chlorine-modified monoclinic HfO<sub>2</sub>(-111) (formerly bare, O substituted by 2 Cl, 3.1 per nm²), recoil ejection of Hf from the surface, kick along the outward normal to the Hf atom, which has 4 Hf-O and 2 Hf-Cl bonds to the surface and lies 2.33 Å below the highest atom, 1.31 nm² cell at 0 K, one trajectory after a recoil of 21.91 eV, the departing fragment being the kicked atoms with any ligands that hung on them, less any that have broken away by r2SCAN molecular dynamics (remark: may be off, as the trajectory didn't conserve energy well) → upward displacement of the departing fragment at t = 123.71 fs 3.50 angstrom, upward displacement of the departing fragment at t = 193.58 fs 4.00 angstrom, upward displacement of the departing fragment at t = 243.68 fs 4.52 angstrom, upward displacement of the departing fragment at t = 284.27 fs 5.00 angstrom, upward displacement of the departing fragment at t = 380.06 fs 5.50 angstrom